monoclinic MoSi$_2$O$_7$ [#4] was studied in r²SCAN+rVV10, where its density equals 3.47 g/cm³, its energy above competing phases equals 31 meV/atom and its cohesive energy equals 6.20 eV/atom.
Within r²SCAN, BaGdO [I4/mmm] is found to have a density of 4.80 g/cm³, a cohesive energy of 4.97 eV/atom and a states at Fermi level of 0.47 per eV per atom.
monoclinic LaAl$_3$Te$_6$ [#14] was studied in r²SCAN+rVV10, where its density equals 4.94 g/cm³, its energy above competing phases equals 9 meV/atom and its cohesive energy equals 3.91 eV/atom.
Within r²SCAN, orthorhombic VWN$_3$ [#29] is found to have a density of 9.55 g/cm³ and a cohesive energy of 6.13 eV/atom.